DFT results

At the rev-vdW-DF2 level, solid Al2(C7H17N2O)2(Me)4 (C7H17N2O has SMILES CN(C)CC([O-])CN(C)C) (molecular crystal, space group P-1, 1 formula unit per primitive cell, hypothetical packing copied from the In analogue, an ordered model of a disordered crystal) shows a lowest Γ-point optical phonon wavenumber of 40 cm-1.

At the rev-vdW-DF2 level, solid C9H27B3N6 (SMILES CN(C)B1N(C)B(N(C)C)N(C)B(N(C)C)N1C) (molecular crystal, space group P-1, 2 formula units per primitive cell) shows a lowest Γ-point optical phonon wavenumber of 33 cm-1.